First-principles data

Formula, Case, Method, Si(central)–Si(leaving) bond length [Å]
"the second intermediate in the aqueous cleavage of the Si-Si bond of Si(OH)2-Si on an edge of a ten-atom cage cut from silicon and capped with H, as on a (100) face (a cluster model of silicon) by OH⁻ with N(CH3)4⁺", "3 further explicit waters, etchant at 1 mol/L, its parts already together, associative path; at this point: with the bond broken and a new group on the center", B3LYP-D4/C-PCM, 4.295